DFT results

r²SCAN run on YRh2Ga2 (P4/nmm) finished: Y 4d orbital occupancy per atom = 1.8, centre of gravity of the occupied Y 4d states with respect to the Fermi energy = -2.72 eV, Rh 4d orbital occupancy per atom = 8.4, centre of gravity of the occupied Rh 4d states with respect to the Fermi energy = -2.61 eV, Ga 4s orbital occupancy per atom = 1.1, centre of gravity of the occupied Ga 4s states with respect to the Fermi energy = -7.06 eV
r²SCAN run on Co1 Ga1 La2 (Cmcm, No. 63) finished: La 5d orbital occupancy per atom = 2.3, centre of gravity of the occupied La 5d states with respect to the Fermi energy = -1.77 eV, La 4f orbital occupancy per atom = 0.2, centre of gravity of the occupied La 4f states with respect to the Fermi energy = -1.29 eV, Co 3d orbital occupancy per atom = 7.9, centre of gravity of the occupied Co 3d states with respect to the Fermi energy = -1.88 eV
r²SCAN run on Ag1 S3 Y1 Yb1 (C2/m, No. 12) finished: Ag 4d orbital occupancy per atom = 9.8, centre of gravity of the occupied Ag 4d states with respect to the Fermi energy = -5.03 eV, Yb 5d orbital occupancy per atom = 1.5, Yb 4f orbital occupancy per atom = 13.7, centre of gravity of the occupied Yb 4f states with respect to the Fermi energy = -0.10 eV, Y 4d orbital occupancy per atom = 1.8
r2SCAN+U run on Co2 Fe1 Ge1 O6 (R3, No. 146) finished: Ge 4p orbital occupancy per atom = 0.9, centroid of the occupied Ge 4p PDOS (E_VBM = 0) = -5.33 eV, O 2p orbital occupancy per atom = 5.1, centroid of the occupied O 2p PDOS (E_VBM = 0) = -3.43 eV
r²SCAN run on Ba2 Ge3 Ni1 Pt4 (P-4m2, No. 115) finished: Ge 4s orbital occupancy per atom = 1.6, centre of gravity of the occupied Ge 4s states with respect to the Fermi energy = -8.81 eV, Ge 4p orbital occupancy per atom = 3.0, centre of gravity of the occupied Ge 4p states with respect to the Fermi energy = -3.56 eV
r2SCAN+rVV10 run on Hg1 Mn1 Se2 (R-3m, No. 166) finished: Hg 5d orbital occupancy per atom = 10, centre of gravity of the occupied Hg 5d states with respect to the Fermi energy = -5.77 eV, Mn 3d orbital occupancy per atom = 5.3, centre of gravity of the occupied Mn 3d states with respect to the Fermi energy = -3.66 eV, Se 4p orbital occupancy per atom = 4.6, centre of gravity of the occupied Se 4p states with respect to the Fermi energy = -3.35 eV
r²SCAN run on Al3 Cu1 Nd1 (I4mm, No. 107) finished: Nd 5d orbital occupancy per atom = 2.4, centre of gravity of the occupied Nd 5d states with respect to the Fermi energy = -2.05 eV, Cu 3d orbital occupancy per atom = 9.7, centre of gravity of the occupied Cu 3d states with respect to the Fermi energy = -3.73 eV, Al 3p orbital occupancy per atom = 2.2, centre of gravity of the occupied Al 3p states with respect to the Fermi energy = -2.99 eV
r²SCAN run on Au4 Ca2 Ge1 Zn3 (P-4m2, No. 115) finished: Au 5d orbital occupancy per atom = 9.8, centre of gravity of the occupied Au 5d states with respect to the Fermi energy = -5.02 eV, Zn 3d orbital occupancy per atom = 10, centre of gravity of the occupied Zn 3d states with respect to the Fermi energy = -7.62 eV, Ge 4s orbital occupancy per atom = 1.7, centre of gravity of the occupied Ge 4s states with respect to the Fermi energy = -8.67 eV
r2SCAN+U run on Ag1 La7 Mn8 O24 (Pm-3m, No. 221) finished: Mn 3d orbital occupancy per atom = 4.9, centre of gravity of the occupied Mn 3d states with respect to the Fermi energy = -4.67 eV, O 2p orbital occupancy per atom = 4.9, centre of gravity of the occupied O 2p states with respect to the Fermi energy = -4.25 eV
r2SCAN+rVV10 run on Np1 Pu2 Rb3 Se6 (C2/m, No. 12) finished: Rb 4p orbital occupancy per atom = 6.0, centroid of the occupied Rb 4p PDOS (E_VBM = 0) = -11.52 eV, Np 6d orbital occupancy per atom = 1.9, Np 5f orbital occupancy per atom = 4.2, centroid of the occupied Np 5f PDOS (E_VBM = 0) = -0.41 eV, Pu 6d orbital occupancy per atom = 2.0
r²SCAN run on As1 Co1 Sb1 (Pmn21, No. 31) finished: As 4s orbital occupancy per atom = 1.7, centre of gravity of the occupied As 4s states with respect to the Fermi energy = -11.06 eV, As 4p orbital occupancy per atom = 3.5, centre of gravity of the occupied As 4p states with respect to the Fermi energy = -3.47 eV
r²SCAN run on C2 Co1 La1 Mn1 (I-4m2, No. 119) finished: La 5d orbital occupancy per atom = 2.0, La 4f orbital occupancy per atom = 0.2, centre of gravity of the occupied La 4f states with respect to the Fermi energy = -1.99 eV, Mn 3d orbital occupancy per atom = 5.7, centre of gravity of the occupied Mn 3d states with respect to the Fermi energy = -2.95 eV, Co 3d orbital occupancy per atom = 7.7
r²SCAN run on Mn4 Si7 (P-4c2, No. 116) finished: Mn 3d orbital occupancy per atom = 6.3, centroid of the occupied Mn 3d PDOS (E_VBM = 0) = -1.86 eV, Si 3p orbital occupancy per atom = 2.7, centroid of the occupied Si 3p PDOS (E_VBM = 0) = -4.81 eV
r²SCAN run on Nd1 S3 Tm1 (P21/m, No. 11) finished: Nd 5d orbital occupancy per atom = 1.8, Tm 5d orbital occupancy per atom = 1.8, S 3p orbital occupancy per atom = 4.7, centroid of the occupied S 3p PDOS (E_VBM = 0) = -2.25 eV
r²SCAN run on C2 Ge1 Ti4 (Cmcm, No. 63) finished: C 2p orbital occupancy per atom = 3.4, centre of gravity of the occupied C 2p states with respect to the Fermi energy = -3.31 eV
r2SCAN+rVV10 run on C12H8B2Br2O2 (P21/c) finished: O 2p orbital occupancy per atom = 4.9, centroid of the occupied O 2p PDOS (E_VBM = 0) = -4.44 eV, Br 4p orbital occupancy per atom = 5.0, centroid of the occupied Br 4p PDOS (E_VBM = 0) = -2.33 eV
r²SCAN run on Au3 La4 Pd1 (Pmm2, No. 25) finished: Au 5d orbital occupancy per atom = 9.5, centre of gravity of the occupied Au 5d states with respect to the Fermi energy = -5.06 eV
r²SCAN run on B2 Ga1 Ni5 Sc2 (P4/mbm, No. 127) finished: Sc 3d orbital occupancy per atom = 1.9, centre of gravity of the occupied Sc 3d states with respect to the Fermi energy = -2.89 eV, Ni 3d orbital occupancy per atom = 8.8, centre of gravity of the occupied Ni 3d states with respect to the Fermi energy = -2.68 eV, Ga 4s orbital occupancy per atom = 1.2, centre of gravity of the occupied Ga 4s states with respect to the Fermi energy = -7.33 eV
r²SCAN run on Cu1 H6 Na2 Rh1 (P-3m1, No. 164) finished: Rh 4d orbital occupancy per atom = 8.4, centroid of the occupied Rh 4d PDOS (E_VBM = 0) = -3.36 eV, Cu 3d orbital occupancy per atom = 9.8, centroid of the occupied Cu 3d PDOS (E_VBM = 0) = -1.81 eV, H 1s orbital occupancy per atom = 1.3, centroid of the occupied H 1s PDOS (E_VBM = 0) = -4.64 eV
r²SCAN run on Mg5 Pd2 Sn2 (Cmce, No. 64) finished: Pd 4d orbital occupancy per atom = 9.7, centre of gravity of the occupied Pd 4d states with respect to the Fermi energy = -3.56 eV, Sn 5s orbital occupancy per atom = 1.7, centre of gravity of the occupied Sn 5s states with respect to the Fermi energy = -7.00 eV, Sn 5p orbital occupancy per atom = 3.3, centre of gravity of the occupied Sn 5p states with respect to the Fermi energy = -2.57 eV
r²SCAN run on YbPtIn2 (Cmcm) finished: Yb 5d orbital occupancy per atom = 1.8, centre of gravity of the occupied Yb 5d states with respect to the Fermi energy = -3.59 eV, Yb 4f orbital occupancy per atom = 13.7, centre of gravity of the occupied Yb 4f states with respect to the Fermi energy = -0.28 eV, Pt 5d orbital occupancy per atom = 9.0, centre of gravity of the occupied Pt 5d states with respect to the Fermi energy = -3.49 eV
r2SCAN+rVV10 run on C18H20CuN4O6 (P-1, No. 2) finished: N 2p orbital occupancy per atom = 3.4, centroid of the occupied N 2p PDOS (E_VBM = 0) = -4.79 eV, H 1s orbital occupancy per atom = 0.6, centroid of the occupied H 1s PDOS (E_VBM = 0) = -5.86 eV, Cu 3d orbital occupancy per atom = 9.3, centroid of the occupied Cu 3d PDOS (E_VBM = 0) = -2.21 eV
r2SCAN+U run on Cs1 F8 Sn2 V1 (P-1, No. 2) finished: V 3d orbital occupancy per atom = 2.9, centroid of the occupied V 3d PDOS (E_VBM = 0) = -2.18 eV, F 2p orbital occupancy per atom = 5.6, centroid of the occupied F 2p PDOS (E_VBM = 0) = -4.48 eV
r²SCAN run on Ba4Fe3S6F4 (Pnma) finished: Ba 5p orbital occupancy per atom = 6.0, centroid of the occupied Ba 5p PDOS (E_VBM = 0) = -11.67 eV, Fe 3d orbital occupancy per atom = 6.2, centroid of the occupied Fe 3d PDOS (E_VBM = 0) = -3.53 eV, S 3p orbital occupancy per atom = 5.1, centroid of the occupied S 3p PDOS (E_VBM = 0) = -2.18 eV
r²SCAN run on B1 Cu2 Ga1 Se4 (I-4, No. 82) finished: Cu 3d orbital occupancy per atom = 9.8, centroid of the occupied Cu 3d PDOS (E_VBM = 0) = -1.95 eV, Ga 4s orbital occupancy per atom = 1.1, centroid of the occupied Ga 4s PDOS (E_VBM = 0) = -7.98 eV, Ga 4p orbital occupancy per atom = 1.8, B 2p orbital occupancy per atom = 2.3
r²SCAN run on zeolite ABW-type LiZnAsO4·H2O finished: Zn 3d orbital occupancy per atom = 9.9, centroid of the occupied Zn 3d PDOS (E_VBM = 0) = -3.67 eV, H 1s orbital occupancy per atom = 0.3, centroid of the occupied H 1s PDOS (E_VBM = 0) = -6.60 eV, As 4s orbital occupancy per atom = 0.5, centroid of the occupied As 4s PDOS (E_VBM = 0) = -8.31 eV
r²SCAN run on Ba9 C1 N10 Nb2 O1 (P-1, No. 2) finished: Ba 5p orbital occupancy per atom = 5.9, centroid of the occupied Ba 5p PDOS (E_VBM = 0) = -12.16 eV, Nb 4d orbital occupancy per atom = 3.5, centroid of the occupied Nb 4d PDOS (E_VBM = 0) = -2.15 eV, C 2p orbital occupancy per atom = 2.0, centroid of the occupied C 2p PDOS (E_VBM = 0) = -5.92 eV
r2SCAN+U run on Bi2 Cu1 O6 Pd1 (P21/c, No. 14) finished: Bi 6s orbital occupancy per atom = 1.8, centroid of the occupied Bi 6s PDOS (E_VBM = 0) = -8.59 eV, Bi 6p orbital occupancy per atom = 1.3, centroid of the occupied Bi 6p PDOS (E_VBM = 0) = -3.91 eV, Cu 3d orbital occupancy per atom = 9.2, centroid of the occupied Cu 3d PDOS (E_VBM = 0) = -3.84 eV
r2SCAN+rVV10 run on ordered MoTe0.5Se0.5S (P3m1, No. 156) finished: Mo 4d orbital occupancy per atom = 5.2, centre of gravity of the occupied Mo 4d states with respect to the Fermi energy = -3.58 eV, Te 5s orbital occupancy per atom = 1.8, centre of gravity of the occupied Te 5s states with respect to the Fermi energy = -11.62 eV, Te 5p orbital occupancy per atom = 4.0, centre of gravity of the occupied Te 5p states with respect to the Fermi energy = -3.59 eV
r²SCAN run on Mn1 Zr8 (I4/mmm, No. 139) finished: Zr 4d orbital occupancy per atom = 3.1, centre of gravity of the occupied Zr 4d states with respect to the Fermi energy = -1.37 eV, Mn 3d orbital occupancy per atom = 5.4, centre of gravity of the occupied Mn 3d states with respect to the Fermi energy = -3.18 eV
r²SCAN run on Ga1 La3 Rh1 (C2/m, No. 12) finished: La 5d orbital occupancy per atom = 2.2, centre of gravity of the occupied La 5d states with respect to the Fermi energy = -1.70 eV, La 4f orbital occupancy per atom = 0.2, centre of gravity of the occupied La 4f states with respect to the Fermi energy = -1.54 eV, Rh 4d orbital occupancy per atom = 8.3, centre of gravity of the occupied Rh 4d states with respect to the Fermi energy = -2.77 eV
r²SCAN run on V4GaAl3 (C2/m) finished: V 3d orbital occupancy per atom = 4.0, centre of gravity of the occupied V 3d states with respect to the Fermi energy = -1.97 eV, Ga 4s orbital occupancy per atom = 1.1, centre of gravity of the occupied Ga 4s states with respect to the Fermi energy = -7.66 eV, Ga 4p orbital occupancy per atom = 2.5, centre of gravity of the occupied Ga 4p states with respect to the Fermi energy = -3.97 eV